DFT results

Calculations on a substitutional Bi impurity at the Se site (Bi$_{Se}$) (site 3 of 3) in a sheet of ordered Sb$_{2}$Se$_{1.5}$Te$_{1.5}$ (1 out of 6) with DFT (LDA) (remark: doubtful) yield an energy of substitution of 1.11 eV. With MACE-MPA-0 (machine-learned potential), we obtain for Cr substituting for Fe (site 1 of 2) in NiFe (Cmmm) (1 in 18) an energy of substitution of 0.26 eV. With DFT-r2SCAN, we obtain for a substitutional Ag impurity at the Au site (Ag$_{Au}$) in AuMg$_{5}$ (R32, No. 155) (1 out of 4) (remark: doubtful: it includes the strain energy of another functional's geometry) an energy of substitution of 0.89 eV. Calculations on a substitutional Ga impurity at the Ge site (Ga$_{Ge}$) (site 1 of 12) in Ge$_{6}$Si (P1, No. 1) (1 out of 24) with DFT (LDA) (remark: doubtful) yield an energy of substitution of 0.23 eV.